DFT results

| formula | case | functional | remark | result |
|---|---|---|---|---|
| SiH₂ on α-cristobalite SiO₂(101) with 2.4 trimethylsiloxy and 2.4 OH groups per nm² | adsorbed without dissociation, 0.61/nm² | r²SCAN+rVV10 | distant slab atoms move, so it may depend on the cell's size; one of several forms of this termination; at best metastable, as a reacted form is lower in r2SCAN+rVV10 | deformation energy of the surface 0.33 eV; adsorbate deformation energy 0.01 eV; interaction energy of the deformed adsorbate and surface -1.48 eV; nonlocal vdW term of the adsorption energy -0.24 eV; zero-point energy change upon adsorption (ΔZPE) 0.14 eV; highest harmonic wavenumber of the adsorbate 2120 cm-1 |
| Si(nPr)Cl3 adsorbed on Si(100)-(2×1), with one H on each dimer atom | coverage 0.85 per nm², intact | r²SCAN+rVV10 | - | deformation energy of the surface 0.00 eV; adsorbate deformation energy 0.00 eV; interaction energy of the deformed adsorbate and surface -0.39 eV; nonlocal vdW term of the adsorption energy -0.32 eV |
| SiH3(NMe2) adsorbed on fluorinated monoclinic HfO2(-111), with 18.3 F per nm² | adsorbed without dissociation, 0.76/nm² | r²SCAN+rVV10 | the surface is metastable, as it has a lower form; a bond of the surface opens | deformation energy of the surface 1.36 eV; adsorbate deformation energy 0.39 eV; interaction energy of the deformed adsorbate and surface -2.62 eV; nonlocal vdW term of the adsorption energy -0.53 eV |
| adsorbed WOCl₄ on amorphous Al₂O₃ at an OH coverage of 7.2 groups per nm² | adsorbed without dissociation, 0.90/nm² | r²SCAN+rVV10 | one small patch, and a learned potential made the glass; the surface is metastable, as it has a lower form; a bond of the surface opens | deformation energy of the surface 0.27 eV; adsorbate deformation energy 0.37 eV; interaction energy of the deformed adsorbate and surface -2.35 eV; nonlocal vdW term of the adsorption energy -0.46 eV; zero-point energy change upon adsorption (ΔZPE) 0.01 eV; highest harmonic wavenumber of the adsorbate 1036 cm-1 |